Simulation summary

We ran PBEsol on rescaled r²SCAN geometries on Arᵢ migration in Ru (P6₃/mmc) (remark: not checked against measurements; the small cell strains the interstitial, raising its energy; the small cell strains the saddle, raising its energy) and found that its migration barrier for diffusion within the (001) plane (without zero-point energy) is 0.90 eV and its migration barrier for diffusion within the (001) plane (with zero-point energy from r2SCAN) is 0.88 eV.